First-principles data

With scalar-relativistic PBE0, we obtain for the isolated neutral O–Au diatomic system (pair energy minus the sum of the isolated-atom energies, lowest state found) (remark: not checked against measurements) a pair potential V(r) at r = 1.8 Å of -2.070 eV.
With scalar-relativistic Hartree-Fock, we obtain for the isolated neutral Zn–Nb diatomic system (pair energy minus the sum of the isolated-atom energies, lowest state found) (remark: not checked against measurements) a pair potential V(r) at r = 2.2 Å of 1.661 eV, a pair potential V(r) at r = 2.4 Å of 0.749 eV and a pair potential V(r) at r = 2.6 Å of 0.308 eV.
With scalar-relativistic MP2, we obtain for an isolated pair of neutral F and Co atoms (lowest electronic state found, relative to the separate atoms) (remark: not checked against measurements) a pair potential V(r) at r = 0.125 Å of 11666.9 eV, a pair potential V(r) at r = 0.15 Å of 8421.3 eV, a pair potential V(r) at r = 0.2 Å of 4771.5 eV, a pair potential V(r) at r = 0.25 Å of 2963.9 eV, a pair potential V(r) at r = 0.3 Å of 1982.1 eV and a pair potential V(r) at r = 0.35 Å of 1385.1 eV.
Calculations on an isolated pair of neutral S and Ga atoms (lowest electronic state found, relative to the separate atoms) with scalar-relativistic MP2 (remark: not checked against measurements) yield a pair potential V(r) at r = 0.5 Å of 972.5 eV, a pair potential V(r) at r = 0.6 Å of 539.7 eV, a pair potential V(r) at r = 0.7 Å of 301.5 eV, a pair potential V(r) at r = 0.8 Å of 177.6 eV, a pair potential V(r) at r = 0.9 Å of 110.0 eV and a pair potential V(r) at r = 1 Å of 70.36 eV.
With scalar-relativistic r²SCAN, we obtain for the isolated neutral He–Ne diatomic system (pair energy minus the sum of the isolated-atom energies, lowest state found) (remark: this method missed its lab check on noble gases' repulsion below 80 eV) a pair potential V(r) at r = 2 Å of 0.132 eV, a pair potential V(r) at r = 2.2 Å of 0.051 eV and a pair potential V(r) at r = 2.4 Å of 0.019 eV.
With scalar-relativistic PBE0, we obtain for an isolated pair of neutral Se and In atoms (lowest electronic state found, relative to the separate atoms) (remark: not checked against measurements) a pair potential V(r) at r = 1.4 Å of 30.62 eV, a pair potential V(r) at r = 1.5 Å of 19.10 eV, a pair potential V(r) at r = 1.6 Å of 11.32 eV, a pair potential V(r) at r = 1.8 Å of 2.520 eV, a pair potential V(r) at r = 2 Å of -1.290 eV and a pair potential V(r) at r = 2.2 Å of -2.689 eV.
Calculations on the isolated neutral Xe–W diatomic system (pair energy minus the sum of the isolated-atom energies, lowest state found) with scalar-relativistic r²SCAN (remark: not checked against measurements; lacks spin-orbit coupling, which matters here) yield a pair potential V(r) at r = 1.2 Å of 141.2 eV, a pair potential V(r) at r = 1.3 Å of 96.46 eV, a pair potential V(r) at r = 1.4 Å of 65.91 eV, a pair potential V(r) at r = 1.5 Å of 44.84 eV, a pair potential V(r) at r = 1.6 Å of 30.44 eV and a pair potential V(r) at r = 1.8 Å of 14.10 eV.
With scalar-relativistic LDA, we obtain for the isolated neutral Ni–Cd diatomic system (pair energy minus the sum of the isolated-atom energies, lowest state found) (remark: not checked against measurements) a pair potential V(r) at r = 1.3 Å of 36.20 eV, a pair potential V(r) at r = 1.4 Å of 22.27 eV, a pair potential V(r) at r = 1.5 Å of 13.40 eV, a pair potential V(r) at r = 1.6 Å of 7.755 eV, a pair potential V(r) at r = 1.8 Å of 1.939 eV and a pair potential V(r) at r = 2 Å of 0.121 eV.